First-principles data

crystal & symmetry & functional & remark & enthalpy of mixing ΔH$_{mix}$ from the Pmmm end members PbCdSn$_{2}$Se$_{4}$ and PbCdSn$_{2}$Te$_{4}$ [meV atom⁻¹] \\
\hline
PbCdSn$_{2}$Te$_{3}$Se & Pmmm, orthorhombic & LDA & doubtful: the cell and its end members may not have kept one structure & 14.08 \\